hexagonal InScSe3 in No. 194 by MACE-MPA-0 (machine-learned potential) => K_0 53 GPa
Hf4TiN5 in R-3m by SevenNet-l3i5 (machine-learned potential) => K_0 260 GPa
hexagonal LaMg2Al3 in No. 191, lattice fixed to that of LaPd2Al3 by PBEsol => K_0 111 GPa
Cs3Bi in Fm-3m by SevenNet-l3i5 (machine-learned potential) => K_0 20 GPa
MgGeAs2 in I-42d by PBEsol => K_0 57 GPa
rhombohedral GaBPSb in No. 160 by MACE-MPA-0 (machine-learned potential) => K_0 53 GPa
tetragonal La2CoSiO6 in No. 123 by PET-OMat-S (machine-learned potential) => K_0 154 GPa
TlInV2O6 in R-3, R-3 order with 100% unlike pairs by PET-OMat-S (machine-learned potential) => K_0 7 GPa
trigonal Cu2InAlS4 in No. 164 by PBE => K_0 67 GPa
monoclinic SnSi2O6 in No. 5 by PET-OMAD-S (machine-learned potential) => K_0 28 GPa
tetragonal Mn5Fe3 in No. 139 by MACE-MPA-0 (machine-learned potential) => K_0 154 GPa
Hf2PtNiSn2 in R3m by MACE-MPA-0 (machine-learned potential) => K_0 138 GPa
AuMn in Pm-3m by WC (remark: not the ground state) => K_0 132 GPa
MgCo7O8 in P3m1 by rigid-ion Morse (force field) (remark: not the ground state) => K_0 117 GPa
orthorhombic TiTaAl6 in No. 65 by PET-MAD-S 1.6 (machine-learned potential) => K_0 112 GPa
Hg4SSe2Te in P3m1 by Stillinger-Weber (force field) => K_0 51 GPa